ordered Sn0.25Si0.75O2 in P2/m, Pm order by LDA (remark: doubtful: it includes the strain energy of another functional's geometry) → total energy with respect to the P2/m-ordered phase 0.010 meV/atom
Pt3LiPd in Cm by PBEsol → total energy with respect to the P2/m-ordered phase 94.13 meV/atom
ZrPtS4 in P2/c by LDA (remark: doubtful: it includes the strain energy of another functional's geometry) → total energy with respect to the P2/m-ordered phase -10.41 meV/atom
Hf2VC3 in C2/m by LDA (VWN) (remark: doubtful: it includes the strain energy of another functional's geometry) → total energy with respect to the P2/m-ordered phase -47.37 meV/atom
ordered W0.75Mo0.25 in C2/m, Immm order by PBE (remark: doubtful: it includes the strain energy of another functional's geometry) → total energy with respect to the P2/m-ordered phase -2.104 meV/atom
ordered Sn0.5Ge0.25Si0.25O2 in Pm by r2SCAN → total energy with respect to the P2/m-ordered phase 3.993 meV/atom
Pb2SnSe3 in Fmmm by PET-OMAD-S (machine-learned potential) → total energy with respect to the P2/m-ordered phase -0.221 meV/atom
ordered SnS1.5Se0.5 in P21/m by r²SCAN+rVV10 (remark: doubtful: it includes the strain energy of another functional's geometry) → total energy with respect to the P2/m-ordered phase -1.149 meV/atom
ordered HfTa0.5Nb0.5C2 in Imma, Imma order with 62% unlike pairs by SCAN (remark: doubtful: it includes the strain energy of another functional's geometry) → total energy with respect to the P2/m-ordered phase 7.691 meV/atom
ordered Sc0.75In0.25N in R-3m by PET-OMat-S+D3(BJ) (machine-learned potential) → total energy with respect to the P2/m-ordered phase -8.393 meV/atom
YSc2N3 in P21/m by SCAN (remark: doubtful: it includes the strain energy of another functional's geometry) → total energy with respect to the P2/m-ordered phase -17.48 meV/atom
PbSnSSe in R3m by PBEsol → total energy with respect to the P2/m-ordered phase -10.36 meV/atom